Calculated properties

## rhombohedral BaTiO3 (R3m), Ir on Ba's site
r2SCAN with HSE06 band edges results
remark: a further charge may be stable
max. stable charge state q: 5 e
lowest stable net charge: -1 e

## Zn4SeS3 (P-43m), bromine substitutional on selenium, alloy with ordered site occupancies
HSE06 results
remark: this method missed its lab check
max. stable charge state q: 1 e
lowest stable net charge: 0.00 e

## Al2SbAs (P-4m2), argon interstitial defect, alloy with ordered site occupancies
DD-RSH-CAM results
remark: the carriers may be the host's own; a charge may not be stable; a lower state may be missing; a further charge may be stable; this method missed its lab check
max. stable charge state q: 2 e
lowest stable net charge: 0.00 e

## hafnium zirconate (P21), scandium substitutional on hafnium, alloy with ordered site occupancies
DD-RSH-CAM results
remark: this method missed its lab check
max. stable charge state q: 1 e
lowest stable net charge: -1 e

## yttrium aluminum nitride (YAl3N4) (Cm), gold substitutional on aluminum, ordered-alloy cell, site 2a, N coordination number 4, mean interatomic distance to these N atoms 1.96 Å
r2SCAN with HSE06 band edges results
remark: a charge may not be stable; the carriers may be the host's own
max. stable charge state q: 4 e

## wurtzite AlN (P63mc), Na on Al's site
HSE06 results
remark: a further charge may be stable
max. stable charge state q: 1 e
lowest stable net charge: -2 e

## Ge4SeS3 (P-1), ruthenium substitutional on germanium, atomically ordered alloy, substitution at the 2i Wyckoff site, 3 neighbouring S atoms, average site–S distance 2.44 Å
r2SCAN+rVV10 with HSE06 band edges results
max. stable charge state q: 0.00 e
lowest stable net charge: -2 e

## silicon carbodiimide nitride (Aea2), cobalt interstitial defect
HSE06 results
remark: a lower state may be missing; this method missed its lab check
max. stable charge state q: 2 e

## rhombohedral dibismuth triselenide (R-3m), silicon interstitial defect
DD-RSH-CAM results
remark: a lower state may be missing; this method missed its lab check
max. stable charge state q: 4 e
lowest stable net charge: 0.00 e

## Al8SbAs7 (F-43m), fluorine interstitial defect, alloy with ordered site occupancies
HSE06 results
remark: a lower state may be missing; this method missed its lab check
max. stable charge state q: 1 e
lowest stable net charge: -1 e

## GeAsSe (Pnna), oxygen interstitial defect
HSE06 results
remark: a lower state may be missing; the guest may have taken a host atom's site; this method missed its lab check
max. stable charge state q: 2 e

## galena (lead monosulfide), nitrogen interstitial defect
r2SCAN+rVV10 with HSE06 band edges results
remark: a lower state may be missing; a further charge may be stable; this method missed its lab check
max. stable charge state q: 0.00 e
lowest stable net charge: -1 e

## monoclinic zirconium(IV) oxide, scandium substitutional on zirconium
r2SCAN with HSE06 band edges results
remark: a further charge may be stable; this method missed its lab check
max. stable charge state q: 1 e
lowest stable net charge: -1 e

## zinc-blende cadmium(II) telluride (F-43m), iridium substitutional on cadmium
HSE06 results
remark: a charge may not be stable
max. stable charge state q: 2 e

## InAl3P4 (P-43m), Nb on Al's site, an ordered alloy
r2SCAN with HSE06 band edges results
max. stable charge state q: 2 e

## gallium aluminum phosphide (Ga3AlP4) (P-43m), zinc substitutional on gallium, alloy with ordered site occupancies
r2SCAN with HSE06 band edges results
remark: this method missed its lab check
max. stable charge state q: 0.00 e
lowest stable net charge: -1 e